TASK gives an O vacancy near the interface of HfO2 on GaN(0001) (0.8 Å into the amorphous HfO2 from interface 1, the Ga face, (0001), of GaN against HfO2) (remark: one site in one model; shallow levels aren't counted; includes a wider rearrangement of the stack; a lower structure may be missing) an equilibrium charge state with E_F = E_VBM of GaN of 2 e and a charge state with the lowest formation energy for E_F at the CBM of GaN of 0.00 e.

TASK predicts that an Al vacancy near the interface of pseudomorphic Al0.5Ga0.5N on GaN(0001) (6.0 Å into the Al0.5Ga0.5N from interface 2, the N face, (000-1), of GaN against Al0.5Ga0.5N, at a site bonded to 4 N) (remark: one site in one model; shallow levels aren't counted) has an equilibrium charge state with E_F = E_VBM of GaN of 0.00 e and a charge state with the lowest formation energy for E_F at the CBM of GaN of -3 e.